{"formula": "elementary step *SiH3Cl → *SiH3 + *Cl on Si-terminated C54-TiSi2(111) in the presence of 10.3 preadsorbed CH3 per nm²", "case": "1.36 nm² cell", "xc": "rev-vdW-DF2", "remark": "this method missed its lab check on clean surfaces' barriers; the surface itself rearranges; the layer rearranges into a lower form than its reference; the layer has a lower arrangement that the search missed; counts from the reactant's rearranged layer; the top may be too high, as its layer is in a higher form than the reactant's; may include a further rebuilding of the surface; the barrier may be too low, as DFT didn't follow the whole path", "intrinsic activation energy of the surface step, from the adsorbed reactant [eV]": 2.45}
{"formula": "reaction Ru(cymene)(tmm)* → Ru(cyclo[C(CH(CH3)2)CHCHC(CH2)CHCH])(tmm)* + H* on Ru(0001) precovered with 1.9 tmm per nm²", "case": "1.59 nm² cell, cymene: p-cymene, tmm: trimethylenemethane", "xc": "r²SCAN+rVV10//rev-vdW-DF2", "remark": "the same calculation in rev-vdW-DF2 missed its lab check on clean surfaces' barriers; the barrier may be too high, as the path starts above the reactants' lowest state", "intrinsic activation energy of the surface step, from the adsorbed reactant [eV]": 0.44}
{"formula": "reaction Al(iPr-amd)(C2H5)2* → Al(iPr-amd)(C2H5)* + C2H5* on Al-terminated Ni2Al3(10-11)", "case": "iPr-amd: N,N'-diisopropylacetamidinate", "xc": "rev-vdW-DF2", "remark": "this method missed its lab check", "intrinsic activation energy of the surface step, from the adsorbed reactant [eV]": 0.96, "apparent activation barrier, referenced to the gas-phase reactant [eV]": -0.81}
{"formula": "the reaction SiBrN(CH3)2* → N(CH3)2* + SiBr* on Mo/Si-terminated tetragonal MoSi2(110)", "xc": "optB88-vdW//rev-vdW-DF2", "remark": "the same calculation in rev-vdW-DF2 missed its lab check", "intrinsic activation energy of the surface step, from the adsorbed reactant [eV]": 0.89}
{"formula": "the reaction CHN(C)CHCHN* → CHCHN* + CHNC* on Co/Si-terminated CoSi2(110)", "xc": "optB88-vdW//rev-vdW-DF2", "remark": "the same calculation in rev-vdW-DF2 missed its lab check; the surface itself rearranges; the barrier may be far too high, as the path may not begin at the reactant's lowest pose", "intrinsic activation energy of the surface step, from the adsorbed reactant [eV]": 0.74}
{"formula": "Al(N(CH3)2)F2* decomposition to Al(N(CH3)2)F* + F* over the Al/Ru-terminated (110) surface of RuAl", "xc": "rev-vdW-DF2", "remark": "this method missed its lab check", "intrinsic activation energy of the surface step, from the adsorbed reactant [eV]": 0.79, "apparent activation barrier, referenced to the gas-phase reactant [eV]": -1.54}
{"formula": "ZrBr2* → ZrBr* + Br* on Si-terminated ZrSi2(021) (c < a < b)", "xc": "rev-vdW-DF2", "remark": "this method missed its lab check", "intrinsic activation energy of the surface step, from the adsorbed reactant [eV]": 0.73}
{"formula": "dissociation of adsorbed CH3CH(CH3)OH into adsorbed CH3CH(CH2)OH and H on Ir(111) with 1.9 preadsorbed Cp ligands per nm²", "case": "1.61 nm² cell", "xc": "optB88-vdW//rev-vdW-DF2", "remark": "the same calculation in rev-vdW-DF2 missed its lab check on clean surfaces' barriers; the layer has a lower arrangement that the search missed", "intrinsic activation energy of the surface step, from the adsorbed reactant [eV]": 0.88, "apparent activation barrier, referenced to the gas-phase reactant [eV]": 0.11}
{"formula": "dissociation of adsorbed HCOOH into adsorbed CHOH and O on Cl-precovered Mo(321) (7.2 Cl atoms per nm²)", "case": "1.11 nm² cell", "xc": "optB88-vdW//rev-vdW-DF2", "remark": "the same calculation in rev-vdW-DF2 missed its lab check on clean surfaces' barriers; the layer rearranges into a higher form than its reference, and a lower one may exist", "intrinsic activation energy of the surface step, from the adsorbed reactant [eV]": 0.31, "activation energy of the reverse reaction from the separately adsorbed products [eV]": 1.29, "transition-state energy relative to that on the clean surface, both referenced to the gas phase [eV]": 0.67}
{"formula": "Al(C2H5)2(Cp)* → Al(C2H5)(Cp)* + C2H5* on the Al/Co-terminated CoAl(110) surface", "xc": "optB88-vdW//rev-vdW-DF2", "remark": "the same calculation in rev-vdW-DF2 missed its lab check; an adsorbate's ring lies on the surface, and has nearly left its metal; the program warned about an electronic state; the top lies below the separated reactants or products", "intrinsic activation energy of the surface step, from the adsorbed reactant [eV]": -0.01}
{"formula": "the reaction Mo(HBr)NBr2* → MoNBr2* + HBr* on Mo/N-terminated β-Mo2N(001)", "xc": "optB88-vdW//rev-vdW-DF2", "remark": "the same calculation in rev-vdW-DF2 missed its lab check; a bond is so stretched that an adsorbate may be little more than its pieces; the saddle has no imaginary mode on a rigid slab", "intrinsic activation energy of the surface step, from the adsorbed reactant [eV]": 0.00}
{"formula": "I elimination from adsorbed SiH2I2 to adsorbed SiH2I on Si-terminated RhSi(011) (MnP-type, lattice axes b < a < c) carrying 8.8 Cl/nm²", "case": "1.58 nm² cell", "xc": "optB88-vdW//rev-vdW-DF2", "remark": "the same calculation in rev-vdW-DF2 missed its lab check on clean surfaces' barriers; a lower path may have been missed", "intrinsic activation energy of the surface step, from the adsorbed reactant [eV]": 0.83, "activation energy of the reverse reaction from the separately adsorbed products [eV]": 1.70}
{"formula": "the reaction Rh(C2H4)2(acac)* → Rh(CH3C(O)CHC(CH2)O)(C2H4)2* + H* on Rh(211) precovered with 11.2 H per nm²", "case": "1.78 nm² cell, acac: acetylacetonate", "xc": "rev-vdW-DF2", "remark": "this method missed its lab check on clean surfaces' barriers", "intrinsic activation energy of the surface step, from the adsorbed reactant [eV]": 0.38}
{"formula": "SiCl4* → SiCl3* + Cl* on Si-terminated NiSi2(111) with 15.6 Si/nm² preadsorbed", "case": "1.15 nm² cell", "xc": "RPBE//rev-vdW-DF2", "remark": "the reactant is unbound in this method, so this means little", "intrinsic activation energy of the surface step, from the adsorbed reactant [eV]": 1.04}
{"formula": "reaction Al(acac)Cl2* → AlCl2* + acac* on Al/Cu-terminated η2-CuAl(001) (axes b < c < a)", "case": "acac: acetylacetonate", "xc": "r²SCAN+rVV10//rev-vdW-DF2", "remark": "the same calculation in rev-vdW-DF2 missed its lab check; the saddle has no imaginary mode on a rigid slab; the barrier may be too low, as DFT didn't follow the whole path", "intrinsic activation energy of the surface step, from the adsorbed reactant [eV]": 1.75, "apparent activation barrier, referenced to the gas-phase reactant [eV]": -0.73}
{"formula": "the reaction CH3CHCH* → CH3CCH* + H* on Si-terminated Mo5Si3(110)", "xc": "r²SCAN+rVV10//rev-vdW-DF2", "remark": "the same calculation in rev-vdW-DF2 missed its lab check", "intrinsic activation energy of the surface step, from the adsorbed reactant [eV]": 0.63}